[r²SCAN+rVV10 on rescaled rev-vdW-DF2 geometries] subsurface interstitial H under the Cu(111) surface, 2.0 H atoms/nm², most stable site 2.15 to 4.3 Å deep: absorption energy of H relative to ½ H2(g) (negative = exothermic) = 0.45 eV
[BEEF-vdW on rescaled rev-vdW-DF2 geometries] subsurface interstitial S under the Si-terminated Mo3Si(110) surface, 1.5 S atoms/nm², most stable site 2.15 to 4.3 Å deep (remark: the same calculation in rev-vdW-DF2 missed its lab check on pure metals; metastable, as a structure with a displaced host atom lies over 1 eV lower): energy of absorption of sulfur with respect to gaseous H2S minus H2 (negative when exothermic) = 4.45 eV, energy relative to adsorbed S = 6.14 eV